Computed values

scalar-relativistic LDA gives an isolated pair of neutral Tc and Te atoms (lowest electronic state found, relative to the separate atoms) (remark: not checked against measurements) an interatomic potential energy U(r) at r = 0.8 Å of 621.2 eV, an interatomic potential energy U(r) at r = 0.9 Å of 390.7 eV, an interatomic potential energy U(r) at r = 1 Å of 253.3 eV, an interatomic potential energy U(r) at r = 1.1 Å of 165.9 eV, an interatomic potential energy U(r) at r = 1.2 Å of 108.6 eV and an interatomic potential energy U(r) at r = 1.3 Å of 70.56 eV.
scalar-relativistic PBE0 gives a free pair of neutral silicon and iridium atoms (lowest electronic state found, relative to the separated-atom limit) (remark: not checked against measurements) an interatomic potential energy U(r) at r = 0.6 Å of 844.8 eV, an interatomic potential energy U(r) at r = 0.7 Å of 498.2 eV and an interatomic potential energy U(r) at r = 0.8 Å of 304.8 eV.
scalar-relativistic Hartree-Fock predicts that an isolated pair of neutral Ge and W atoms (lowest electronic state found, relative to the separate atoms) (remark: not checked against measurements) has an interatomic potential energy U(r) at r = 0.8 Å of 473.4 eV and an interatomic potential energy U(r) at r = 0.9 Å of 290.2 eV.
scalar-relativistic CCSD(T) gives a free pair of neutral krypton and iodine atoms (lowest electronic state found, relative to the separated-atom limit) (remark: not checked against measurements) an interatomic potential energy U(r) at r = 0.4 Å of 5289.7 eV, an interatomic potential energy U(r) at r = 0.45 Å of 3753.5 eV, an interatomic potential energy U(r) at r = 0.5 Å of 2757.8 eV, an interatomic potential energy U(r) at r = 0.6 Å of 1602.4 eV, an interatomic potential energy U(r) at r = 0.7 Å of 970.8 eV and an interatomic potential energy U(r) at r = 0.8 Å of 593.2 eV.
scalar-relativistic Hartree-Fock predicts that a free pair of neutral magnesium and krypton atoms (lowest electronic state found, relative to the separated-atom limit) (remark: not checked against measurements) has an interatomic potential energy U(r) at r = 1.1 Å of 64.00 eV, an interatomic potential energy U(r) at r = 1.2 Å of 46.08 eV, an interatomic potential energy U(r) at r = 1.3 Å of 33.06 eV, an interatomic potential energy U(r) at r = 1.4 Å of 23.60 eV, an interatomic potential energy U(r) at r = 1.5 Å of 16.83 eV and an interatomic potential energy U(r) at r = 1.6 Å of 12.06 eV.
scalar-relativistic PBE0 gives an isolated pair of neutral Ar and La atoms (lowest electronic state found, relative to the separate atoms) (remark: not checked against measurements) an interatomic potential energy U(r) at r = 0.6 Å of 987.3 eV, an interatomic potential energy U(r) at r = 0.7 Å of 597.0 eV, an interatomic potential energy U(r) at r = 0.8 Å of 385.6 eV, an interatomic potential energy U(r) at r = 0.9 Å of 260.1 eV, an interatomic potential energy U(r) at r = 1 Å of 179.1 eV and an interatomic potential energy U(r) at r = 1.1 Å of 123.1 eV.
scalar-relativistic MP2 predicts that an isolated pair of neutral Co and Ta atoms (lowest electronic state found, relative to the separate atoms) (remark: not checked against measurements) has an interatomic potential energy U(r) at r = 0.3 Å of 10745.1 eV, an interatomic potential energy U(r) at r = 0.35 Å of 7104.3 eV, an interatomic potential energy U(r) at r = 0.4 Å of 4786.3 eV, an interatomic potential energy U(r) at r = 0.8 Å of 376.2 eV and an interatomic potential energy U(r) at r = 0.9 Å of 211.8 eV.
scalar-relativistic CCSD(T) predicts that a free pair of neutral xenon and bismuth atoms (lowest electronic state found, relative to the separated-atom limit) (remark: not checked against measurements) has an interatomic potential energy U(r) at r = 0.8 Å of 997.8 eV, an interatomic potential energy U(r) at r = 0.9 Å of 633.7 eV, an interatomic potential energy U(r) at r = 1 Å of 407.5 eV and an interatomic potential energy U(r) at r = 1.1 Å of 267.2 eV.
scalar-relativistic CCSD(T) predicts that a free pair of neutral manganese and tantalum atoms (lowest electronic state found, relative to the separated-atom limit) (remark: not checked against measurements; lacks spin-orbit coupling, which matters here; less sure, as one determinant describes the pair poorly) has an interatomic potential energy U(r) at r = 1.1 Å of 68.30 eV, an interatomic potential energy U(r) at r = 1.2 Å of 38.22 eV, an interatomic potential energy U(r) at r = 1.3 Å of 20.45 eV, an interatomic potential energy U(r) at r = 1.4 Å of 10.07 eV, an interatomic potential energy U(r) at r = 1.8 Å of -0.346 eV and an interatomic potential energy U(r) at r = 2 Å of -0.486 eV.
scalar-relativistic PBE0 predicts that a free pair of neutral ruthenium and bismuth atoms (lowest electronic state found, relative to the separated-atom limit) (remark: not checked against measurements; lacks spin-orbit coupling, which matters here) has an interatomic potential energy U(r) at r = 1.2 Å of 133.3 eV, an interatomic potential energy U(r) at r = 1.3 Å of 88.01 eV, an interatomic potential energy U(r) at r = 1.4 Å of 57.53 eV, an interatomic potential energy U(r) at r = 1.5 Å of 36.97 eV, an interatomic potential energy U(r) at r = 1.6 Å of 23.37 eV and an interatomic potential energy U(r) at r = 1.8 Å of 8.224 eV.
scalar-relativistic ωB97M-V gives a free pair of neutral carbon and rhodium atoms (lowest electronic state found, relative to the separated-atom limit) (remark: not checked against measurements) an interatomic potential energy U(r) at r = 0.15 Å of 8896.6 eV, an interatomic potential energy U(r) at r = 0.2 Å of 5250.7 eV, an interatomic potential energy U(r) at r = 0.25 Å of 3321.0 eV, an interatomic potential energy U(r) at r = 0.3 Å of 2175.6 eV, an interatomic potential energy U(r) at r = 0.35 Å of 1475.7 eV and an interatomic potential energy U(r) at r = 0.4 Å of 1036.4 eV.
scalar-relativistic MP2 gives a free pair of neutral magnesium and mercury atoms (lowest electronic state found, relative to the separated-atom limit) (remark: not checked against measurements) an interatomic potential energy U(r) at r = 0.6 Å of 804.1 eV, an interatomic potential energy U(r) at r = 0.7 Å of 479.7 eV, an interatomic potential energy U(r) at r = 0.8 Å of 301.6 eV, an interatomic potential energy U(r) at r = 0.9 Å of 195.5 eV, an interatomic potential energy U(r) at r = 1 Å of 127.3 eV and an interatomic potential energy U(r) at r = 1.1 Å of 83.55 eV.
scalar-relativistic r2SCAN gives a free pair of neutral germanium and arsenic atoms (lowest electronic state found, relative to the separated-atom limit) (remark: not checked against measurements) an interatomic potential energy U(r) at r = 1.2 Å of 42.45 eV, an interatomic potential energy U(r) at r = 1.3 Å of 26.28 eV, an interatomic potential energy U(r) at r = 1.4 Å of 15.60 eV, an interatomic potential energy U(r) at r = 1.5 Å of 8.498 eV, an interatomic potential energy U(r) at r = 1.6 Å of 3.809 eV and an interatomic potential energy U(r) at r = 1.8 Å of -1.103 eV.
scalar-relativistic r2SCAN predicts that a free pair of neutral nickel and copper atoms (lowest electronic state found, relative to the separated-atom limit) (remark: not checked against measurements) has an interatomic potential energy U(r) at r = 1.2 Å of 29.15 eV, an interatomic potential energy U(r) at r = 1.3 Å of 17.09 eV, an interatomic potential energy U(r) at r = 1.4 Å of 9.611 eV, an interatomic potential energy U(r) at r = 1.5 Å of 4.977 eV, an interatomic potential energy U(r) at r = 1.6 Å of 2.096 eV and an interatomic potential energy U(r) at r = 1.8 Å of -0.769 eV.
scalar-relativistic MP2 predicts that a free pair of neutral aluminum and technetium atoms (lowest electronic state found, relative to the separated-atom limit) (remark: not checked against measurements) has an interatomic potential energy U(r) at r = 0.25 Å of 6293.3 eV, an interatomic potential energy U(r) at r = 0.3 Å of 4108.1 eV, an interatomic potential energy U(r) at r = 0.35 Å of 2837.7 eV, an interatomic potential energy U(r) at r = 0.4 Å of 2043.7 eV, an interatomic potential energy U(r) at r = 0.45 Å of 1483.0 eV and an interatomic potential energy U(r) at r = 0.5 Å of 1078.5 eV.
scalar-relativistic MP2 gives an isolated pair of neutral Mn and Ru atoms (lowest electronic state found, relative to the separate atoms) (remark: not checked against measurements; less sure, as one determinant describes the pair poorly; far from CCSD(T), as second order isn't enough) an interatomic potential energy U(r) at r = 1.4 Å of 6.560 eV and an interatomic potential energy U(r) at r = 1.5 Å of 1.004 eV.
scalar-relativistic r2SCAN predicts that a free pair of neutral argon and mercury atoms (lowest electronic state found, relative to the separated-atom limit) (remark: not checked against measurements) has an interatomic potential energy U(r) at r = 1.3 Å of 49.76 eV, an interatomic potential energy U(r) at r = 1.4 Å of 34.31 eV, an interatomic potential energy U(r) at r = 1.5 Å of 23.85 eV, an interatomic potential energy U(r) at r = 1.6 Å of 16.73 eV, an interatomic potential energy U(r) at r = 1.8 Å of 8.471 eV and an interatomic potential energy U(r) at r = 2 Å of 4.422 eV.
scalar-relativistic ωB97M-V predicts that a free pair of neutral sodium and ruthenium atoms (lowest electronic state found, relative to the separated-atom limit) (remark: not checked against measurements) has an interatomic potential energy U(r) at r = 1.8 Å of 2.375 eV, an interatomic potential energy U(r) at r = 2 Å of 0.488 eV, an interatomic potential energy U(r) at r = 2.2 Å of -0.485 eV and an interatomic potential energy U(r) at r = 2.4 Å of -0.971 eV.
scalar-relativistic LDA predicts that a free pair of neutral antimony and iodine atoms (lowest electronic state found, relative to the separated-atom limit) (remark: not checked against measurements) has an interatomic potential energy U(r) at r = 2.4 Å of -2.703 eV.
scalar-relativistic CCSD(T) predicts that a free pair of neutral hydrogen and strontium atoms (lowest electronic state found, relative to the separated-atom limit) (remark: not checked against measurements) has an interatomic potential energy U(r) at r = 0.25 Å of 501.9 eV, an interatomic potential energy U(r) at r = 0.3 Å of 344.1 eV, an interatomic potential energy U(r) at r = 0.35 Å of 249.0 eV, an interatomic potential energy U(r) at r = 0.4 Å of 186.3 eV, an interatomic potential energy U(r) at r = 0.45 Å of 141.8 eV and an interatomic potential energy U(r) at r = 0.5 Å of 109.0 eV.
scalar-relativistic MP2 gives an isolated pair of neutral K and Sb atoms (lowest electronic state found, relative to the separate atoms) (remark: not checked against measurements) an interatomic potential energy U(r) at r = 1.2 Å of 80.04 eV, an interatomic potential energy U(r) at r = 1.3 Å of 55.08 eV, an interatomic potential energy U(r) at r = 1.4 Å of 37.88 eV, an interatomic potential energy U(r) at r = 1.5 Å of 26.14 eV, an interatomic potential energy U(r) at r = 1.6 Å of 18.18 eV and an interatomic potential energy U(r) at r = 1.8 Å of 9.073 eV.
scalar-relativistic LDA predicts that a free pair of neutral chlorine and thallium atoms (lowest electronic state found, relative to the separated-atom limit) (remark: not checked against measurements) has an interatomic potential energy U(r) at r = 0.3 Å of 8017.2 eV, an interatomic potential energy U(r) at r = 0.35 Å of 5407.4 eV, an interatomic potential energy U(r) at r = 0.4 Å of 3758.0 eV, an interatomic potential energy U(r) at r = 0.45 Å of 2671.0 eV, an interatomic potential energy U(r) at r = 0.5 Å of 1945.3 eV and an interatomic potential energy U(r) at r = 0.6 Å of 1102.1 eV.
scalar-relativistic r2SCAN predicts that a free pair of neutral iron and thallium atoms (lowest electronic state found, relative to the separated-atom limit) (remark: not checked against measurements; lacks spin-orbit coupling, which matters here) has an interatomic potential energy U(r) at r = 1 Å of 181.7 eV, an interatomic potential energy U(r) at r = 1.1 Å of 117.9 eV, an interatomic potential energy U(r) at r = 1.2 Å of 77.77 eV, an interatomic potential energy U(r) at r = 1.3 Å of 51.65 eV, an interatomic potential energy U(r) at r = 1.4 Å of 33.80 eV and an interatomic potential energy U(r) at r = 1.5 Å of 21.78 eV.
scalar-relativistic LDA predicts that a free pair of neutral boron and magnesium atoms (lowest electronic state found, relative to the separated-atom limit) (remark: not checked against measurements) has an interatomic potential energy U(r) at r = 0.3 Å of 686.6 eV, an interatomic potential energy U(r) at r = 0.35 Å of 492.6 eV, an interatomic potential energy U(r) at r = 0.4 Å of 357.4 eV, an interatomic potential energy U(r) at r = 0.45 Å of 262.0 eV, an interatomic potential energy U(r) at r = 0.5 Å of 194.5 eV and an interatomic potential energy U(r) at r = 0.6 Å of 111.8 eV.